Simulation summary

Calculations on MgNdOP (space group R-3m) (-0.8% isotropic strain within the (11-20) plane) with PBEsol yield a unit-cell parameter c of 30.66 Å, a mass per unit volume of 4.943 g cm⁻³, a ⟨dNN⟩ of 2.377 Å, a shortest center-to-vertex distance in the Mg coordination polyhedron of 2.468 Å, a distance from Mg to its farthest first-shell neighbor of 2.988 Å and a lattice strain Δd/d0 of the (11-20) planes of 0.667 %.